clean m-HfO2(001), F atom (bonded to 2 Hf of the surface; F-surface Hf 2.05 to 2.19 Å) of reacted ClF3 (split into ClF (on O) and 2 × F (on Hf)), adsorbate coverage of 0.95 per nm² by r2SCAN ΔSCF on r2SCAN+rVV10 geometries (remark: its lab check passed, but had no case like this; the surface is metastable, as it has a lower form; other products may be lower) => core-level F 1s binding energy (from the vacuum level of the adsorbate-free surface, calibrated to one measured line) 691.20 eV
clean (100)-oriented MgO surface, F atom (bonded to C, and to Mg of the surface; F-C 1.52 Å, F-surface Mg 2.08 Å) of intact adsorbed hexafluorobutadiene, adsorbate coverage of 0.71 per nm² by r2SCAN ΔSCF on r2SCAN+rVV10 geometries (remark: its lab check passed, but had no case like this; at best metastable, as a reacted form is lower) => core-level F 1s binding energy (from the vacuum level of the adsorbate-free surface, calibrated to one measured line) 690.18 eV
bare wurtzite ZnO(10-10), F atom (bonded to 2 Zn of the surface) of the adsorbed product of the step WF6 → WF5* + F*, coverage 0.75 per nm² by r2SCAN ΔSCF on r2SCAN+rVV10 geometries (remark: its lab check passed, but had no case like this; the product may have lower forms) => core-level F 1s binding energy (from the vacuum level of the adsorbate-free surface, calibrated to one measured line) 688.97 eV